Task: estimate the r²SCAN ΔSCF result for a Zn atom (neighbours O at 1.89, 1.95, 2.09 and 2.14 Å; nearest metal Zn at 2.73 Å) in non-crystalline In–Ga–Zn oxide with [In]:[Ga]:[Zn] = 1:1:4 (defect-free, quenched sample 5) (remark: not checked against measurements; a learned potential made the glass).
Answer: core-level Zn 2p binding-energy shift (relative to its element's mean in the defect-free film) 0.29 eV

Q: What does r²SCAN ΔSCF give for a Zn atom (neighbours O at 1.93, 1.96 and 2.01 Å; H at 1.75 Å; nearest metal Zn at 2.85 Å; 1.75 Å from the defect) at an O vacancy holding one H (charge +1; as H on metal; the missing O was bonded to 2 In and 2 Zn; nearest metals Zn at 2.0 Å, Zn at 2.0 Å, In at 2.2 Å, In at 2.9 Å and Zn at 3.2 Å) in indium zinc oxide (amorphous, 1 In per 5 Zn) (remark: not checked against measurements; a learned potential made the glass; without the cell's charged background, about 0.2 eV higher per unit of positive charge)?
A: The core-level Zn 2p binding-energy shift (relative to its element's mean in the defect-free film) is 0.25 eV.

Task: estimate the LAK ΔSCF on r²SCAN geometries result for a Zn atom (with a share of the trapped electrons; neighbours O at 2.07, 2.12 and 2.15 Å; nearest metal Ga at 2.34 Å; 3.4 Å from the defect) at interstitial H (charge -1; as a hydroxyl; nearest metals Ga at 2.3 Å, Zn at 2.5 Å, Ga at 2.5 Å, Ga at 2.8 Å and Zn at 3.0 Å) in non-crystalline In–Ga–Zn oxide with [In]:[Ga]:[Zn] = 1:1:2 (remark: not checked against measurements; a learned potential made the glass; metals trap two of the electrons, and in HSE06 such forms are almost never as stable as charge +1; includes a lasting rearrangement of the glass; without the cell's charged background, about 0.2 eV higher per unit of positive charge).
Answer: core-level Zn 2p binding-energy shift (relative to its element's mean in the defect-free film) 0.39 eV

Task: estimate the r²SCAN ΔSCF result for a Zn atom (with a share of the trapped electrons; neighbours O at 1.95 and 1.97 Å; H at 1.61 Å; nearest metal In at 2.63 Å; 1.61 Å from the defect) at an O vacancy holding one H (charge -1; as H on metal; the missing O was bonded to 2 In and 2 Zn; nearest metals Zn at 1.8 Å, Zn at 2.0 Å, In at 2.1 Å, In at 2.6 Å and Zn at 3.8 Å) in amorphous InGaZnO4 (remark: not checked against measurements; a learned potential made the glass; it may ionize in a larger cell; metals trap two of the electrons, and in HSE06 such forms are almost never as stable as charge +1; without the cell's charged background, about 0.2 eV higher per unit of positive charge).
Answer: core-level Zn 2p binding-energy shift (relative to its element's mean in the defect-free film) 0.05 eV

Q: What does HSE06 ΔSCF on r²SCAN geometries give for a Zn atom (neighbours O at 1.91, 1.93, 1.95 and 2.05 Å; nearest metal Ga at 3.00 Å; 3.68 Å from the defect) at interstitial H (charge +1; as a hydroxyl; nearest metals Zn at 2.4 Å, Ga at 2.5 Å, In at 2.7 Å, In at 2.7 Å and In at 3.0 Å) in non-crystalline In–Ga–Zn oxide with [In]:[Ga]:[Zn] = 5:1:6 (remark: not checked against measurements; a learned potential made the glass; includes a lasting rearrangement of the glass; without the cell's charged background, about 0.2 eV higher per unit of positive charge)?
A: The core-level Zn 2p binding-energy shift (relative to its element's mean in the defect-free film) is -0.28 eV.

Task: estimate the HSE06 ΔSCF on r²SCAN geometries result for a Zn atom (with a share of the trapped electrons; neighbours O at 1.94, 2.01 and 2.16 Å; nearest metal Ga at 2.53 Å; 1.73 Å from the defect) at an O vacancy with one H 2.5 Å away (charge -1; as H on metal; the missing O was bonded to 1 Ga and 2 Zn; the metals nearest to the vacant site are Ga at 1.6 Å, Zn at 1.7 Å, Zn at 2.2 Å, Ga at 2.9 Å and Ga at 3.3 Å) in gallium zinc oxide (amorphous, 1 Ga per 1 Zn) (remark: not checked against measurements; a learned potential made the glass; metals trap two of the electrons; without the cell's charged background, about 0.2 eV higher per unit of positive charge).
Answer: core-level Zn 2p binding-energy shift (relative to its element's mean in the defect-free film) -0.26 eV

Task: estimate the PBEsol ΔSCF on HSE06 geometries result for a Zn atom (bonded to 4 O at 1.89 to 2.10 Å; 1.3 Å from the defect's centre; 2.1 Å into the amorphous InGa3Zn2O8 from the interface) at a Ga vacancy with added H (charge -2; 1.6 Å into the amorphous InGa3Zn2O8 from the interface) in a stack of non-crystalline Al<sub>2</sub>O<sub>3</sub> layer over a non-crystalline InGa<sub>3</sub>Zn<sub>2</sub>O<sub>8</sub> underlayer (remark: atoms' shifts narrowly missed their lab check; one small model of the interface; includes a wider rearrangement of the stack; atoms move off their sites).
Answer: core-level Zn 2p binding-energy shift (relative to the same atom without the defect) -1.28 eV, initial-state part of the Zn 2p shift (relative to the same atom without the defect) -1.36 eV and final-state (screening) part of the Zn 2p shift (relative to the same atom without the defect) 0.08 eV

Task: estimate the LAK ΔSCF on r²SCAN geometries result for a Zn atom (neighbours O at 1.91, 1.97, 2.02 and 2.13 Å; nearest metal In at 3.09 Å; 1.99 Å from the defect) at an O vacancy (charge +2; the missing O was bonded to 2 Ga and 1 Zn; nearest metals Zn at 2.0 Å, Ga at 2.4 Å, Ga at 3.0 Å, Zn at 3.5 Å and In at 3.6 Å) in non-crystalline In–Ga–Zn oxide with [In]:[Ga]:[Zn] = 1:4:1 (remark: not checked against measurements; a learned potential made the glass; without the cell's charged background, about 0.2 eV higher per unit of positive charge).
Answer: core-level Zn 2p binding-energy shift (relative to its element's mean in the defect-free film) 0.50 eV

Q: What does PBEsol ΔSCF on HSE06 geometries give for a Zn atom (bonded to 4 O at 1.90 to 2.02 Å; 3.4 Å from the defect's centre; 1.9 Å into the amorphous In3GaZn2O8 from the interface) at an O vacancy with added 2 H (charge +4; 2.3 Å into the amorphous In3GaZn2O8 from the interface) in a stack of non-crystalline Al<sub>2</sub>O<sub>3</sub> layer over a non-crystalline In<sub>3</sub>GaZn<sub>2</sub>O<sub>8</sub> underlayer (remark: atoms' shifts narrowly missed their lab check; one small model of the interface; includes a wider rearrangement of the stack; an unsure alignment; the passivant doesn't stay bonded at the defect; the defect has rebonded away from its first site)?
A: The core-level Zn 2p binding-energy shift (relative to the same atom without the defect) is 0.10 eV, the initial-state part of the Zn 2p shift (relative to the same atom without the defect) is 0.19 eV and the final-state (screening) part of the Zn 2p shift (relative to the same atom without the defect) is -0.09 eV.

Task: estimate the r²SCAN ΔSCF result for a Zn atom (neighbours O at 1.88, 1.90 and 1.91 Å; nearest metal Zn at 2.70 Å; 2.88 Å from the defect) at interstitial H (charge +1; as a hydroxyl; nearest metals Zn at 2.5 Å, Zn at 2.5 Å, In at 2.6 Å, Zn at 2.9 Å and Zn at 2.9 Å) in indium zinc oxide (amorphous, 1 In per 1 Zn) (remark: not checked against measurements; a learned potential made the glass; without the cell's charged background, about 0.2 eV higher per unit of positive charge).
Answer: core-level Zn 2p binding-energy shift (relative to its element's mean in the defect-free film) 0.77 eV

Task: estimate the HSE06 ΔSCF on r²SCAN geometries result for a Zn atom (with a share of the trapped electrons; neighbours O at 1.95, 2.00 and 2.07 Å; nearest metal Ga at 2.41 Å; 4.01 Å from the defect) at interstitial H (charge -1; as a hydroxyl; nearest metals Zn at 2.2 Å, Zn at 2.4 Å, Zn at 2.4 Å, Zn at 2.5 Å and Zn at 2.6 Å) in gallium zinc oxide (amorphous, 1 Ga per 2 Zn) (remark: not checked against measurements; a learned potential made the glass; metals trap two of the electrons, and in HSE06 such forms are almost never as stable as charge +1; includes a lasting rearrangement of the glass; without the cell's charged background, about 0.2 eV higher per unit of positive charge).
Answer: core-level Zn 2p binding-energy shift (relative to its element's mean in the defect-free film) -0.43 eV

Q: What does PBEsol ΔSCF on r²SCAN geometries give for a vacancy of Zn next to interstitial H in zinc-blende ZnSe in F-43m (charge -1, atom: Zn with 4 Se at 2.40 to 2.49 Å, 3.9 Å from the defect) (remark: such values missed their lab check, which had only other elements)?
A: The core-level Zn 2p binding-energy shift (relative to the perfect crystal) is -0.48 eV.